Calculated properties

compound & space group & case & theory & displacement of Cl off the lattice site [Å] \\
\hline
cubic Mo & Im-3m & interstitial carbon atom paired with a substitutional chlorine atom on the molybdenum site, 108-site supercell, 3.83 Å apart, sharing no host neighbours, C beside 6 Mo & r2SCAN & 0.42 \\